Computed values

Within PBEsol, Cd6SrZn4 in P-6m2 is found to have a bulk modulus B of 61 GPa. C3GeSiSn in P1 was studied in PET-OMat-S (machine-learned potential), where its bulk modulus B equals 146 GPa. Al2As5B2In in R3m was studied in PET-OMAD-S+D3(BJ) (machine-learned potential), where its bulk modulus B equals 81 GPa. AuMg3Zn8 in R3m was studied in PET-OMAD-S (machine-learned potential), where its bulk modulus B equals 82 GPa.